Compound, Symmetry, System, Theory, EA [eV]
CaAlSiH, P3m1, "(11-20) surface, 10.3 Å film", r2SCAN+rVV10, 3.76